Calculated properties

- hexagonal Al1 N1 Ti2 (space group P6₃/mmc, no. 194), MAX phase, shear system (101̄0)[1̄21̄0], all other stress components held at zero: r²SCAN stiffness of the softest long-wavelength acoustic wave (at 24.5% shear strain) 2.6 GPa
- cubic Ce1 O2 (space group Fm3̄m, no. 225), fluorite lattice, pulled along [100], free to deform laterally and in shear: r²SCAN (remark: run without spin, though a magnetic state lies lower at the highest stress) stiffness of the softest long-wavelength acoustic wave (at 5% tensile strain) 32.1 GPa
- cubic Be1 Cu1 (space group Pm3̄m, no. 221), under [110] uniaxial tensile stress: r²SCAN (remark: past the first instability in r2SCAN) stiffness of the softest long-wavelength acoustic wave (at 7.5% tensile strain) 10.0 GPa, stiffness of the softest long-wavelength acoustic wave (at 12.5% tensile strain) -19.0 GPa, stiffness of the softest long-wavelength acoustic wave (at 20% tensile strain) -22.0 GPa
- tetragonal Al1 Ti1 (space group P4/mmm, no. 123), L1₀, (001)[100] shear, other stresses relaxed: r²SCAN (remark: run without spin, though a magnetic state lies lower at the highest stress; past the first instability in r2SCAN) stiffness of the softest long-wavelength acoustic wave (at 21% shear strain) 0.0 GPa
- hexagonal Al1 C1 V2 (space group P6₃/mmc, no. 194), MAX phase, tensile loading along [21̄1̄0] under uniaxial-stress conditions: r²SCAN (remark: run without spin, though a magnetic state lies lower at the highest stress; past the first instability in r2SCAN) stiffness of the softest long-wavelength acoustic wave (at 20% tensile strain) -111.6 GPa
- cubic Al1 Rh1 (space group Pm3̄m, no. 221), under [111] uniaxial tensile stress: r²SCAN (remark: past the first instability in r2SCAN) stiffness of the softest long-wavelength acoustic wave (at 17.5% tensile strain) 16.8 GPa